DFT results

Crystal & Space group & Case & Theory & Remark & Result \\
\hline
Cs2AgAs & Cmcm & neutral cesium self-interstitial, 32-atom cell & HSE & - & computed largest spacing between adjacent energy levels near the Fermi level 1.494 eV; computed ε(lowest unoccupied) − ε(highest occupied) 0.000 eV \\
HfZr4C5 & I4/mmm & neutral carbon self-interstitial, 50-atom cell, from the pure elements & r²SCAN & doubtful & formation enthalpy 3.62 eV \\
Pb3SeTe2 & Pmmn & (010) surface, 6.4 Å film & rSCAN & - & ionization energy 4.65 eV \\
BiI2Br & P1 & - & DFT-LDA & - & reciprocal of the direction-averaged inverse hole effective mass 0.936 m_0; polycrystalline shear modulus in the Voigt-Reuss-Hill approximation 7.49 GPa; aggregate Young's modulus Y (VRH) 19.48 GPa; highest Γ-point phonon frequency of the simulation cell 158.0 cm⁻¹; Poisson's ratio (Voigt–Reuss–Hill average) 0.300 \\